trigonal Ru6Co4CuNi (P3m1), superlattice with a 1 + 1 repeat by PBEsol -> cell volume per atom 12.2 Å3/atom